clean (10-10) facet of Ru, reaction MoCl5 → MoCl4* + Cl* at a full inhibitor layer of aniline (bound by aniline → C6H6N* + ½ H2; 3.3 per nm²), 0.92 nm² supercell; rev-vdW-DF2//r2SCAN+rVV10 (remark: not checked against measurements; its electronic state is in doubt; r2SCAN+rVV10's magnetism here may be an artefact; the inhibitors move aside, over an unknown barrier); E_TS relative to the separated reactants -0.63 eV; transition-state energy difference between the inhibited and uninhibited surfaces (inhibited − uninhibited, each at its best site) 6.11 eV; energy of the adsorbed products relative to the separated reactants -0.69 eV
disordered RuO2 adlayer on Ru(0001) with surface OH coverage of 3.8 per nm² (model of native RuOx on Ru), tricarbonyl(trimethylenemethane)ruthenium adsorbed on a full inhibitor layer of acetylacetone (enol) (bound by Hacac + OH* → C5H7O2* + H2O; 2.5 per nm²), less one molecule per cell,, 1.57 nm² supercell; transition-state theory on r2SCAN+rVV10 (remark: not checked against measurements; one patch of a glass that a learned potential made; with estimated vibrations); Arrhenius parameter E_a of molecular desorption at 250 °C 0.78 eV; log10(A_des / s⁻¹) for molecular desorption at 250 °C 17.6; base-10 logarithm of the rate constant for desorption of the intact molecule in s⁻¹ at 150 °C 8.2; base-10 logarithm of the rate constant for desorption of the intact molecule in s⁻¹ at 250 °C 10.0; base-10 logarithm of the rate constant for desorption of the intact molecule in s⁻¹ at 350 °C 11.2
clean (111) facet of Cu, reaction [C6H5N]H* + Al(iBu)3 → [C6H5N]Al(iBu)2* + isobutane (Al(iBu)3 = triisobutylaluminium) at a full inhibitor layer of aniline (bound by aniline → C6H6N* + ½ H2; 5.4 per nm²), in-plane cell area 1.48 nm², pressure of the gas 10 Pa; transition-state theory on optB88-vdW//r2SCAN+rVV10 (remark: not checked against measurements; a lower path may exist; from a constrained structure, not a true saddle; with estimated vibrations); lg(k/s⁻¹) for the reaction starting from the adsorbed state, 250 °C -51.8
hydroxylated α-cristobalite SiO2(101) (4.9 single silanols/nm²), reaction O-H* + Ru(PhEt)(Et-chd) → O-Ru(PhEt)(Et-chd·H)* (Ru(PhEt)(Et-chd) = (1-ethyl-1,4-cyclohexadiene)(ethylbenzene)ruthenium), 1.63 nm² supercell; HSE06-D3(BJ)//r2SCAN+rVV10 (remark: not checked against measurements); energy of the adsorbed products relative to the separated reactants -0.47 eV
a-Al2O3 with an OH site density of 7.2 sites/nm², reaction O-H* + Si3H8 → O-SiH(SiH3)2* + H2, in-plane cell area 1.11 nm², pressure of the gas 10 Pa; transition-state theory on HSE06-D3(BJ)//r2SCAN+rVV10 (remark: r2SCAN+rVV10 missed its lab check on sticking probabilities; a higher saddle may lie on the way; an unconfirmed saddle; an upper limit; from a constrained structure, not a true saddle; includes a surface proton's move; one patch of a glass that a learned potential made; other bonds change too; the slab has a lower form); log10 of the site-normalised net rate (s⁻¹) at 150 °C, parallel reactions not considered -3.9; log10 of the site-normalised net rate (s⁻¹) at 250 °C, parallel reactions not considered -3.5; log10 of the site-normalised net rate (s⁻¹) at 350 °C, parallel reactions not considered -3.2; log10 of the site-normalised net rate (s⁻¹) at 450 °C, parallel reactions not considered -3.0
amorphous HfO2 with 6.7 OH per nm², reaction C3H4F3S* + H* → CF3C2H4SH at a full inhibitor layer of CF3C2H4SH (bound by CF3C2H4SH + OH* → C3H4SF3* + H2O; 3.3 per nm²), 1.19 nm² cell; optB88-vdW//r2SCAN+rVV10 (remark: r2SCAN+rVV10 missed its lab check on layers' densities and losses; one patch of a glass that a learned potential made); energy of reaction to the adsorbed products 0.91 eV; ΔE_rxn to the separated products 2.42 eV; product desorption energy 1.51 eV
wurtzite CoO(0001) with 5.7 bridging OH per nm² (a model of native cobalt oxide), reaction C3H9OSi* + H2O → C3H10OSi + OH* at a full inhibitor layer of (dimethylamino)trimethylsilane (bound by SiMe3(NMe2) + H* → SiC3H9* + C2H7N; 2.8 per nm²), 1.40 nm² supercell; optB88-vdW//r2SCAN+rVV10 (remark: r2SCAN+rVV10 missed its lab check on layers' densities and losses; a higher saddle may lie on the way; includes a rearrangement of the surface; the saddle may be that of another motion; the top comes before the co-reactant splits; this method nearly closes the oxide's gap); ΔE‡ (from the adsorbed state) 0.75 eV
clean (110) facet of W, reaction [C4H9S]* + SiH3(NSi2H6) → NSi2H6* + [C4H9S]SiH3 at a full inhibitor layer of butanethiol (bound by BuSH → C4H9S* + ½ H2; 6.1 per nm²), less one molecule per cell,, 1.48 nm² supercell; rev-vdW-DF2//r2SCAN+rVV10 (remark: not checked against measurements; the reference layer relaxed to a lower form; the top may be a constrained point on the way into the layer); E_TS relative to the separated reactants 0.90 eV
bare TiN(100), reaction Cu(dmap)2 → C10H23CuN2O2* + H* (by C-H scission, with the H going to the surface's N; Cu(dmap)2 = bis(1-dimethylamino-2-propoxo)copper), 1.78 nm² cell; r2SCAN+rVV10; H–N bond length of the newly formed bond in the product 1.04 Å
bare Mo(110), reaction [C4H11O3Si]H* + MoCl5 → [C4H11O3Si]MoCl4* + HCl at a full inhibitor layer of butyltrihydroxysilane (bound by Si(nBu)(OH)3 → SiC4H11O3* + ½ H2; 5.2 per nm²), 1.54 nm² cell; optB88-vdW//r2SCAN+rVV10 (remark: not checked against measurements; an unconfirmed saddle; the adsorbed precursor is ionized, so this holds only at about one per cell; the reference layer relaxed to a lower form); ΔE‡ (from the adsorbed state) 1.56 eV
non-crystalline Si3N4 with areal densities of 4.3 F and 4.3 NH per square nanometre, tetrakis(tert-butoxo)hafnium adsorbed, in-plane cell area 1.16 nm², pressure of the gas 10 Pa; transition-state theory on r2SCAN+rVV10 (remark: not checked against measurements; crowded by its periodic images; one patch of a glass that a learned potential made; the slab has a lower form); lg θ_eq for molecular adsorption at 250 °C, with no reactions considered -5.5